Simulation summary

crystal; case; method; remark; net unpaired spin inside the atomic Voronoi polyhedron [electrons]
silicon; N(i)–O(i) complex, charge 0, spin 1/2, about Cs symmetry, nucleus: Si with 4 Si at 2.36 to 2.43 Å, 5.63 Å from the atom with the most spin; PBEsol on HSE06 geometries; this charge is never the stable one; 0.048